r2SCAN ΔSCF on r2SCAN+rVV10 geometries run on adsorbate-free W(110), surface W atom (bonded to 10 W, and to Cl of the adsorbate; level with the adsorbate-free surface's top heavy atom; one of 4 alike) beside reacted AlCl3 (split into AlCl (on W) and 2 × Cl (on W)), coverage 0.88 per nm² (remark: its lab check passed, but had no case like this; other products may be lower) finished: W 4f7/2 binding energy (referenced to the Fermi level, calibrated to one measured line) = 31.24 eV, tungsten 4f7/2 core-electron binding energy shift (ΔCEBE) from the same level in the substrate = -0.15 eV, W 4f7/2 CLS in the initial-state approximation, relative to the substrate peak = 0.01 eV, final-state term of ΔE_B(W 4f7/2) relative to the substrate peak = -0.16 eV